Relaxed structures from a DFT study of an In vacancy near the interface of Al2O3 on In-terminated InP(001)

They can include metastable forms and reference structures, such as a clean host or a free molecule. Learned potentials proposed many of the starting structures, and made any amorphous part.

A periodic cell (Al58H2In55O98P48, charge -1), relaxed in HSE06:
261
Lattice="11.8136 0 0 0 11.8136 0 0.3338 0.4991 31.6408" pbc="T T T"
In 6.423 5.707 0.024
In 0.498 0.142 0.076
O 7.828 10.807 0.103
In 8.973 3.065 0.163
In 11.49 6.295 0.181
In 2.73 3.319 0.26
In 6.044 0.036 0.427
In 8.889 9.211 0.885
In 2.905 9.104 0.974
P 4.481 4.767 1.569
P 7.378 1.784 1.696
P 10.253 4.662 1.71
P 1.488 1.727 1.832
P 1.325 7.442 1.843
P 7.271 7.491 1.776
P 10.591 10.782 1.845
P 4.503 10.657 2.037
In 5.85 3.274 3.149
In 8.913 0.305 3.203
In 11.761 3.203 3.213
In 3.008 6.093 3.228
In 8.795 6.098 3.266
In 11.801 9.125 3.314
In 2.915 0.335 3.394
In 5.919 9.002 3.372
P 4.465 1.803 4.74
P 1.472 4.656 4.688
P 7.309 4.657 4.74
P 10.293 7.607 4.711
P 7.428 10.595 4.687
P 10.283 1.786 4.756
P 4.351 7.61 4.787
P 1.472 10.58 4.795
In 5.909 0.246 6.179
In 11.749 0.259 6.207
In 2.928 3.22 6.218
In 8.786 3.211 6.246
In 5.86 6.138 6.237
In 11.8 6.15 6.18
In 8.844 9.102 6.205
In 2.913 9.115 6.285
P 1.421 1.749 7.652
P 7.306 1.734 7.715
P 4.376 4.687 7.714
P 10.286 4.707 7.663
P 1.411 7.633 7.708
P 7.33 7.655 7.668
P 4.403 10.625 7.685
P 10.287 10.582 7.69
In 2.883 0.285 9.147
In 11.756 3.221 9.139
In 8.783 0.232 9.161
In 5.827 3.212 9.226
In 2.897 6.163 9.185
In 8.795 6.171 9.153
In 5.844 9.115 9.165
In 11.74 9.107 9.203
P 10.263 1.742 10.579
P 1.398 4.694 10.627
P 4.372 7.64 10.639
P 7.291 10.593 10.641
P 1.391 10.652 10.619
P 4.283 1.767 10.678
P 7.309 4.735 10.653
P 10.265 7.6 10.66
In 5.794 0.277 12.103
In 11.677 0.271 12.115
In 8.803 3.216 12.064
In 2.844 9.119 12.058
In 8.748 9.072 12.103
In 2.824 3.271 12.197
In 11.776 6.148 12.165
In 5.792 6.165 12.202
P 7.258 1.825 13.489
P 4.282 10.612 13.524
P 10.168 10.613 13.525
P 10.386 4.503 13.643
P 7.354 7.597 13.643
P 1.379 7.719 13.559
P 1.162 1.88 13.681
P 4.244 4.758 13.682
In 8.815 0.449 14.949
In 2.797 0.277 15.025
P 11.694 3.231 15.017
In 5.806 3.267 15.033
In 11.543 9.047 14.993
In 5.875 9.239 15.024
In 2.521 6.066 15.248
In 8.921 6.107 15.16
P 10.547 1.78 16.236
P 4.564 1.487 16.393
P 4.544 7.567 16.404
P 1.276 10.588 16.413
P 7.279 10.861 16.444
P 7.395 4.571 16.593
P 10.453 7.488 16.649
In 2.853 8.963 17.525
In 8.806 9.15 17.462
In 3.074 2.91 17.752
In 6.321 6.482 17.889
In 8.976 2.959 17.955
In 1.943 5.423 18.094
In 6.101 0.427 18.377
O 1.528 7.508 18.378
O 7.337 8.104 18.571
In 1.18 11.623 18.719
O 1.647 1.794 18.92
O 7.858 1.428 19.081
O 4.621 3.213 19.192
H 9.724 3.907 19.186
O 2.814 10.305 19.168
O 8.666 10.198 19.363
O 3.499 5.892 19.657
O 4.461 0.643 19.764
Al 0.847 8.111 19.833
O 0.851 4.527 19.883
O 6.148 5.819 19.935
Al 7.188 9.26 19.902
O 5.685 10.153 19.867
Al 4.763 4.725 19.998
O 11.255 9.135 19.959
Al 1.206 2.828 20.261
Al 10.121 10.601 20.332
Al 4.093 10.802 20.3
O 11.682 11.566 20.295
Al 4.475 2.173 20.761
Al 8.035 1.396 20.901
O 11.813 6.975 20.901
O 11.485 2.402 21.016
O 2.282 8.257 20.955
O 6.329 2.129 21.141
Al 3.17 6.767 21.126
O 9.596 0.44 21.297
O 2.693 2.875 21.255
Al 0.514 5.407 21.348
O 7.216 8.2 21.384
Al 6.269 6.68 21.507
O 4.849 3.986 21.609
Al 10.883 8.361 21.641
O 8.591 3.037 21.678
O 9.555 9.623 21.724
Al 11.426 0.735 21.826
O 3.208 10.608 21.934
Al 10.313 3.203 22.107
Al 6.777 3.63 22.124
O 2.192 5.6 22.09
O 4.606 6.896 22.109
O 7.378 11.922 22.118
O 10.953 4.853 22.348
O 4.344 1.089 22.354
O 6.986 5.413 22.535
Al 2.163 9.226 22.488
O 1.288 0.873 22.575
Al 3.128 4.038 22.587
O 9.8 7.381 22.685
Al 8.413 8.582 22.733
O 0.354 9.09 22.669
Al 6.029 1.029 22.795
Al 8.989 11.47 22.989
Al 2.898 12.077 23.01
O 10.866 11.474 23.262
O 11.012 2.302 23.461
O 6.552 2.644 23.569
Al 10.273 5.97 23.602
O 2.869 8.075 23.692
O 1.635 3.715 23.752
O 4.166 4.745 23.865
Al 3.808 6.545 23.941
O 8.507 9.978 23.913
Al 1.07 2.023 23.959
Al 11.829 10.247 23.997
O 8.853 1.087 24.145
O 7.556 7.697 24.064
Al 7.297 5.979 24.222
O 1.841 10.342 24.196
O 8.963 5.172 24.441
O 2.821 1.233 24.539
O 6.188 0.407 24.582
O 11.714 6.337 24.575
Al 7.36 1.709 24.791
Al 1.185 5.084 24.854
O 5.255 6.81 24.9
Al 10.302 1.629 25.091
Al 2.414 8.946 25.172
Al 8.152 8.953 25.33
O 0.272 1.427 25.421
Al 5.04 4.651 25.4
O 6.795 4.782 25.418
O 2.61 5.947 25.367
O 11.014 9.57 25.407
O 6.348 9.571 25.627
O 9.437 7.602 25.768
Al 8.518 4.123 25.91
Al 11.36 7.764 25.852
O 10.208 3.316 25.983
Al 3.7 1.447 26.063
O 4.598 3.031 26.133
Al 5.401 8.154 26.059
Al 6.085 11.258 26.067
O 7.823 2.494 26.238
O 1.256 8.312 26.319
O 3.724 8.763 26.312
O 1.041 4.293 26.448
O 9.737 0.474 26.506
O 4.583 11.868 26.744
O 8.598 9.733 26.915
Al 10.277 10.526 26.88
Al 0.76 0.991 27.012
O 4.493 5.368 27.037
Al 2.616 5.11 27.137
Al 11.418 3.602 27.241
O 11.106 6.559 27.197
Al 9.341 6.658 27.246
O 12.07 11.19 27.244
O 2.397 1.473 27.308
O 6.571 7.472 27.262
O 8.665 5.059 27.443
O 6.938 12.1 27.423
Al 8.427 1.301 27.595
Al 2.599 8.121 27.704
Al 4.807 3.68 27.887
O 11.543 2.011 28.055
O 1.934 6.46 28.092
Al 5.554 6.353 28.277
Al 7.683 8.868 28.269
O 3.068 3.828 28.373
O 10.832 9.437 28.424
O 4.164 7.603 28.505
Al 5.382 12.221 28.527
O 4.879 2.117 28.629
O 6.167 4.65 28.631
Al 12.101 6.159 28.559
O 8.575 2.701 28.75
O 8.858 7.48 28.673
O 6.14 9.696 28.685
O 11.687 4.454 28.814
O 2.01 9.557 28.824
Al 0.415 10.393 28.778
Al 3.062 1.964 28.944
Al 7.888 4.273 28.91
O 9.196 12.153 29.061
O 3.691 11.979 29.329
Al 10.648 1.25 29.418
Al 5.173 8.575 29.576
Al 10.033 8.413 29.681
O 11.499 7.129 29.819
O 8.516 9.562 29.764
Al 3.028 10.532 29.948
O 11.783 11.737 29.899
O 6.073 7.087 29.954
Al 8.009 11.214 29.979
O 6.43 12.073 30.017
O 1.729 2.176 30.141
Al 0.557 3.51 30.18
O 8.097 4.838 30.63
O 10.89 2.516 30.723
O 4.157 9.393 30.706
H 4.244 3.017 30.893
O 1.261 4.75 31.213
O 10.355 8.424 31.441
O 2.099 10.858 31.397

A periodic cell (Al58H2In55O98P48, charge -1), relaxed in HSE06:
261
Lattice="11.8136 0 0 0 11.8136 0 0.3338 0.4991 31.6408" pbc="T T T"
In 6.425 5.704 0.023
In 0.495 0.129 0.082
O 7.856 10.816 0.102
In 8.973 3.062 0.165
In 11.488 6.301 0.18
In 2.736 3.316 0.256
In 6.06 0.026 0.434
In 8.902 9.214 0.902
In 2.912 9.094 0.982
P 4.501 4.746 1.567
P 7.398 1.771 1.702
P 10.271 4.649 1.703
P 1.511 1.709 1.824
P 1.343 7.419 1.844
P 7.294 7.476 1.772
P 10.614 10.769 1.86
P 4.525 10.634 2.034
In 8.94 0.298 3.215
In 11.784 3.183 3.203
In 5.875 3.259 3.155
In 3.036 6.071 3.23
In 8.82 6.083 3.263
In 11.829 9.105 3.322
In 2.941 0.318 3.389
In 5.943 8.981 3.371
P 4.5 1.772 4.735
P 1.507 4.616 4.677
P 7.35 4.633 4.74
P 10.328 7.576 4.707
P 7.463 10.565 4.677
P 10.328 1.765 4.763
P 4.39 7.579 4.787
P 1.514 10.555 4.792
In 5.95 0.214 6.172
In 11.795 0.228 6.215
In 2.957 3.177 6.215
In 5.912 6.115 6.242
In 11.844 6.111 6.165
In 8.884 9.078 6.198
In 8.835 3.195 6.252
In 2.959 9.09 6.283
P 1.481 1.694 7.671
P 7.367 1.687 7.695
P 4.417 4.648 7.687
P 10.349 4.682 7.67
P 1.459 7.589 7.683
P 7.391 7.628 7.673
P 10.339 10.537 7.686
P 4.463 10.584 7.683
In 11.806 3.171 9.145
In 2.941 0.214 9.17
In 8.845 0.196 9.159
In 5.868 3.161 9.177
In 2.958 6.133 9.158
In 8.887 6.173 9.165
In 11.784 9.035 9.189
In 5.915 9.093 9.176
P 10.329 1.68 10.578
P 1.463 4.674 10.6
P 7.369 4.69 10.56
P 4.436 7.599 10.622
P 1.451 10.53 10.611
P 4.381 1.699 10.659
P 10.333 7.592 10.73
P 7.381 10.548 10.658
In 8.839 3.191 12.005
In 5.899 0.232 12.125
In 2.904 3.223 12.114
In 5.957 6.157 12.107
In 2.903 9.03 12.082
In 11.746 11.985 12.092
In 11.851 6.079 12.193
In 8.849 9.115 12.209
P 1.248 1.818 13.512
P 7.379 1.774 13.489
P 4.463 4.664 13.53
P 4.345 10.55 13.503
P 10.435 4.402 13.566
P 7.447 7.538 13.655
P 1.48 7.607 13.66
P 10.241 10.676 13.679
P 11.311 2.654 14.642
In 2.869 0.302 14.914
In 5.938 3.203 15.023
In 11.596 9.004 15.045
In 5.938 9.18 14.995
In 3.017 6.06 15.071
In 9.048 0.762 15.17
In 9.029 6.001 15.152
P 4.675 1.381 16.349
P 1.575 4.401 16.341
P 1.286 10.713 16.384
P 7.319 10.807 16.357
P 4.562 7.58 16.488
P 7.519 4.471 16.618
P 10.48 7.448 16.686
In 8.795 9.118 17.424
In 2.862 9.094 17.493
In 8.981 2.341 17.6
In 3.111 2.819 17.554
In 6.421 6.386 17.863
In 1.672 5.7 18.351
O 1.485 7.753 18.413
In 6.1 12.034 18.354
H 10.177 3.077 18.619
O 7.319 8.074 18.557
In 1.183 11.717 18.712
O 1.633 1.915 18.856
O 7.776 1.273 19.091
O 4.401 3.32 19.143
O 2.764 10.352 19.209
O 8.644 10.176 19.35
O 3.361 5.974 19.711
O 4.429 0.672 19.752
O 5.655 10.171 19.832
O 6.053 5.847 19.92
Al 0.874 8.297 19.917
Al 7.166 9.247 19.869
O 0.815 4.588 19.963
Al 4.639 4.797 19.985
O 11.222 9.211 20.009
Al 1.175 2.871 20.255
Al 10.074 10.649 20.326
Al 4.065 10.847 20.32
O 11.65 11.641 20.258
Al 4.429 2.223 20.712
Al 7.989 1.41 20.871
O 11.851 7.053 20.909
O 11.465 2.442 21.023
O 2.298 8.355 21.024
O 6.292 2.197 21.094
Al 3.126 6.84 21.209
O 9.566 0.464 21.293
O 2.636 2.899 21.267
Al 0.488 5.48 21.429
O 7.181 8.215 21.371
Al 6.23 6.696 21.495
O 8.571 3.069 21.63
O 4.78 4.027 21.575
Al 10.851 8.415 21.658
O 9.507 9.673 21.738
Al 11.393 0.77 21.822
O 3.209 10.666 21.975
Al 10.283 3.237 22.103
Al 6.762 3.663 22.09
O 4.588 6.918 22.137
O 7.335 11.961 22.102
O 2.164 5.653 22.161
O 4.32 1.171 22.331
O 10.906 4.898 22.362
O 6.954 5.435 22.523
O 1.256 0.894 22.575
Al 3.099 4.055 22.595
Al 2.153 9.297 22.567
O 9.774 7.416 22.678
Al 8.372 8.61 22.728
O 0.331 9.133 22.681
Al 5.997 1.079 22.774
Al 8.956 11.483 22.975
Al 2.892 12.162 22.987
O 10.839 11.501 23.264
O 10.977 2.326 23.457
O 6.541 2.677 23.54
Al 10.222 6.013 23.627
O 2.857 8.096 23.724
O 1.599 3.736 23.755
O 4.147 4.746 23.875
O 8.465 10.002 23.916
Al 1.03 2.046 23.957
Al 3.783 6.55 23.976
Al 11.795 10.276 24.017
O 8.821 1.103 24.131
O 7.536 7.712 24.058
Al 7.231 6.001 24.227
O 1.805 10.339 24.235
O 8.917 5.194 24.442
O 2.799 1.26 24.534
O 6.146 0.44 24.565
O 11.686 6.359 24.578
Al 7.331 1.732 24.773
Al 1.155 5.103 24.863
O 5.253 6.824 24.897
Al 10.269 1.635 25.084
Al 2.386 8.95 25.21
Al 8.128 8.965 25.329
O 12.056 1.429 25.413
Al 5.018 4.616 25.405
O 6.764 4.779 25.416
O 2.585 5.957 25.376
O 10.982 9.579 25.415
O 6.322 9.581 25.622
O 9.416 7.605 25.765
Al 8.49 4.132 25.905
Al 11.334 7.777 25.869
O 10.184 3.325 25.978
Al 6.062 11.273 26.046
Al 3.68 1.436 26.063
O 4.587 3.009 26.135
Al 5.383 8.164 26.067
O 7.801 2.5 26.226
O 1.226 8.313 26.348
O 3.702 8.752 26.338
O 1.017 4.296 26.448
O 9.711 0.476 26.492
O 4.558 11.855 26.734
O 8.574 9.734 26.916
Al 10.249 10.532 26.888
Al 0.737 0.989 27.003
O 4.474 5.352 27.03
Al 2.597 5.101 27.145
Al 11.393 3.6 27.241
O 11.08 6.553 27.198
Al 9.315 6.658 27.244
O 12.046 11.19 27.244
O 2.376 1.46 27.304
O 6.551 7.468 27.26
O 8.636 5.06 27.442
O 6.917 12.101 27.409
Al 8.406 1.302 27.585
Al 2.58 8.106 27.728
Al 4.79 3.665 27.893
O 11.521 2.007 28.046
O 1.912 6.446 28.101
Al 5.538 6.343 28.277
Al 7.659 8.869 28.271
O 3.05 3.812 28.367
O 10.811 9.434 28.42
O 4.144 7.578 28.521
Al 5.373 12.199 28.529
O 4.864 2.098 28.626
O 6.146 4.641 28.634
Al 12.075 6.149 28.56
O 8.547 2.695 28.739
O 8.837 7.482 28.671
O 6.106 9.689 28.67
O 11.668 4.444 28.815
O 1.991 9.546 28.834
Al 0.398 10.386 28.776
Al 3.047 1.944 28.942
Al 7.869 4.268 28.911
O 9.194 12.148 29.044
O 3.68 11.96 29.325
Al 10.646 1.241 29.418
Al 5.16 8.562 29.577
Al 10.014 8.412 29.681
O 11.475 7.121 29.818
O 8.493 9.56 29.76
O 6.075 7.083 29.949
O 11.775 11.726 29.901
Al 3.016 10.518 29.956
Al 8.019 11.218 29.984
O 6.431 12.059 30.018
O 1.713 2.158 30.133
Al 0.552 3.501 30.179
O 8.092 4.83 30.626
O 10.881 2.508 30.718
O 4.146 9.379 30.707
H 4.232 3.024 30.862
O 1.265 4.739 31.205
O 10.358 8.438 31.435
O 2.098 10.846 31.408

A periodic cell (Al58H2In55O98P48, charge -2, net moment 1 μB), relaxed in HSE06:
261
Lattice="11.8136 0 0 0 11.8136 0 0.3338 0.4991 31.6408" pbc="T T T"
In 6.418 5.723 0.017
In 0.498 0.133 0.087
O 7.871 10.831 0.1
In 8.973 3.084 0.161
In 11.483 6.329 0.174
In 2.741 3.332 0.25
In 6.074 0.038 0.443
In 8.914 9.233 0.914
In 2.922 9.102 0.984
P 4.514 4.75 1.564
P 7.417 1.782 1.703
P 10.288 4.663 1.695
P 1.536 1.715 1.819
P 1.355 7.423 1.839
P 7.311 7.485 1.767
P 10.634 10.778 1.863
P 4.543 10.636 2.031
In 8.968 0.313 3.223
In 11.818 3.201 3.199
In 5.899 3.272 3.163
In 3.054 6.077 3.231
In 8.843 6.097 3.268
In 0.042 9.115 3.33
In 2.972 0.33 3.394
In 5.97 8.992 3.376
P 4.539 1.775 4.739
P 1.543 4.62 4.683
P 7.383 4.639 4.738
P 10.359 7.584 4.712
P 7.501 10.569 4.675
P 10.373 1.777 4.75
P 4.421 7.58 4.777
P 1.552 10.559 4.788
In 6.004 0.224 6.186
In 11.85 0.249 6.217
In 3.003 3.182 6.232
In 8.888 3.205 6.248
In 0.069 6.122 6.181
In 5.941 6.12 6.247
In 8.925 9.091 6.217
In 2.997 9.087 6.286
P 1.536 1.697 7.684
P 7.446 1.691 7.691
P 4.469 4.646 7.698
P 10.403 4.671 7.67
P 1.51 7.589 7.692
P 7.433 7.62 7.667
P 4.513 10.578 7.667
P 10.392 10.568 7.676
In 3.018 0.212 9.181
In 8.946 0.24 9.197
In 5.961 3.171 9.182
In 11.87 3.181 9.185
In 2.98 6.101 9.19
In 8.93 6.154 9.165
In 5.958 9.088 9.173
In 11.845 9.078 9.182
P 4.488 1.698 10.632
P 7.462 4.657 10.6
P 4.485 7.578 10.606
P 1.51 10.559 10.619
P 7.45 10.556 10.614
P 10.413 1.711 10.653
P 1.516 4.651 10.658
P 10.4 7.593 10.654
In 6.007 0.245 12.106
In 5.994 6.123 12.103
In 2.946 9.012 12.064
In 8.899 9.069 12.117
In 0.141 0.297 12.19
In 2.929 3.087 12.152
In 9.022 3.304 12.154
In 11.789 6.041 12.215
P 4.479 10.493 13.429
P 7.505 1.758 13.528
P 4.516 4.604 13.513
P 10.361 10.579 13.534
P 1.512 7.578 13.613
P 7.457 7.573 13.609
P 1.42 1.841 13.722
P 10.54 4.5 13.75
In 3.009 12.044 14.789
In 8.938 0.282 15.049
In 5.984 3.159 15.035
In 3.004 5.992 15.013
In 9.065 6.08 15.041
In 11.679 8.989 15.043
In 5.93 9.108 14.969
P 1.538 4.348 16.303
P 1.432 10.645 16.28
P 4.698 1.371 16.367
P 7.25 10.723 16.426
P 4.54 7.526 16.477
P 7.519 4.548 16.561
P 10.483 7.47 16.673
P 10.349 1.153 16.976
In 3.07 2.777 17.536
In 2.884 9.074 17.523
In 8.812 9.098 17.471
In 6.391 6.388 17.856
In 8.898 2.893 18.075
In 1.597 5.685 18.304
In 6.064 0.317 18.365
O 1.464 7.736 18.402
In 0.939 11.764 18.513
O 7.298 8.062 18.573
O 1.594 1.901 18.849
O 7.714 1.382 19.147
O 4.359 3.305 19.14
O 2.632 10.368 19.188
H 9.532 3.948 19.294
O 8.562 10.2 19.369
O 3.304 5.956 19.687
O 4.389 0.678 19.767
O 5.562 10.159 19.795
O 0.763 4.574 19.94
O 6.005 5.843 19.917
Al 0.843 8.328 19.884
Al 7.084 9.257 19.857
Al 4.588 4.791 19.968
O 11.156 9.202 19.976
Al 1.132 2.858 20.239
O 11.595 11.625 20.238
Al 10.018 10.656 20.31
Al 3.957 10.848 20.268
Al 4.367 2.223 20.721
Al 7.928 1.42 20.926
O 11.823 7.066 20.885
O 11.413 2.434 21.013
O 2.263 8.354 21.008
O 6.227 2.201 21.14
Al 3.073 6.829 21.18
O 9.51 0.473 21.304
O 2.584 2.901 21.263
Al 0.438 5.484 21.395
O 7.121 8.228 21.373
Al 6.178 6.7 21.485
O 4.722 4.039 21.572
Al 10.812 8.416 21.63
O 8.506 3.062 21.7
O 9.474 9.68 21.733
Al 11.357 0.753 21.788
O 3.153 10.671 21.96
Al 10.237 3.24 22.1
Al 6.695 3.674 22.12
O 2.11 5.649 22.145
O 4.531 6.912 22.122
O 7.28 11.969 22.133
O 10.864 4.904 22.345
O 4.255 1.185 22.352
O 6.897 5.448 22.531
Al 2.115 9.295 22.545
O 1.205 0.901 22.573
Al 3.051 4.062 22.583
O 9.736 7.42 22.66
Al 8.335 8.62 22.714
O 0.292 9.141 22.66
Al 5.931 1.09 22.792
Al 8.92 11.494 22.979
Al 2.834 12.152 22.985
O 10.802 11.515 23.26
O 10.937 2.36 23.471
O 6.467 2.692 23.575
Al 10.183 6.017 23.611
O 2.819 8.099 23.713
O 1.568 3.739 23.756
Al 0.978 2.056 23.947
O 4.107 4.748 23.872
O 8.436 10.011 23.912
Al 3.755 6.557 23.959
Al 11.757 10.28 23.996
O 8.781 1.113 24.138
O 7.514 7.726 24.058
Al 7.179 6.022 24.232
O 1.764 10.342 24.224
O 8.876 5.212 24.442
O 2.751 1.241 24.543
O 6.103 0.447 24.582
O 11.647 6.364 24.569
Al 7.289 1.739 24.78
Al 1.121 5.112 24.851
O 5.232 6.846 24.87
Al 10.233 1.653 25.082
Al 2.351 8.954 25.195
Al 8.105 8.974 25.322
O 12.019 1.446 25.414
Al 4.987 4.583 25.388
O 6.727 4.787 25.416
O 2.551 5.969 25.366
O 10.954 9.586 25.404
O 6.298 9.589 25.621
O 9.389 7.617 25.767
Al 8.456 4.146 25.901
Al 11.303 7.781 25.859
O 10.149 3.339 25.987
Al 3.648 1.418 26.058
O 4.558 2.991 26.132
Al 5.356 8.172 26.053
Al 6.038 11.275 26.057
O 7.77 2.511 26.228
O 1.195 8.319 26.342
O 3.671 8.756 26.322
O 0.988 4.305 26.44
O 9.685 0.487 26.491
O 4.533 11.848 26.748
O 8.549 9.748 26.909
Al 10.226 10.542 26.877
Al 0.712 0.995 26.995
O 4.447 5.345 27.008
Al 2.57 5.105 27.13
Al 11.37 3.606 27.238
O 11.053 6.556 27.193
Al 9.288 6.665 27.241
O 6.524 7.471 27.244
O 12.021 11.196 27.235
O 2.352 1.453 27.306
O 8.601 5.073 27.44
O 6.897 12.108 27.415
Al 8.385 1.315 27.586
Al 2.554 8.109 27.713
Al 4.762 3.664 27.885
O 11.503 2.013 28.043
O 1.888 6.451 28.091
Al 5.514 6.343 28.258
Al 7.635 8.883 28.262
O 3.023 3.813 28.354
O 10.789 9.443 28.41
O 4.121 7.577 28.503
Al 5.356 12.201 28.538
O 4.843 2.1 28.628
O 6.115 4.645 28.627
Al 12.052 6.153 28.553
O 8.511 2.705 28.741
O 8.812 7.494 28.666
O 6.076 9.692 28.652
O 11.652 4.448 28.812
O 1.971 9.549 28.826
Al 0.379 10.39 28.766
Al 3.027 1.941 28.939
Al 7.84 4.277 28.91
O 9.186 12.164 29.045
O 3.663 11.962 29.331
Al 10.644 1.244 29.422
Al 5.137 8.561 29.561
Al 9.992 8.425 29.672
O 8.469 9.572 29.748
O 11.45 7.124 29.81
O 6.053 7.086 29.936
O 11.77 11.727 29.899
Al 2.997 10.517 29.953
Al 8.016 11.232 29.986
O 6.422 12.059 30.024
O 1.698 2.156 30.129
Al 0.547 3.508 30.176
O 8.079 4.843 30.62
O 10.875 2.517 30.714
O 4.128 9.374 30.696
H 4.222 3.053 30.834
O 1.269 4.745 31.194
O 10.359 8.47 31.42
O 2.092 10.845 31.412
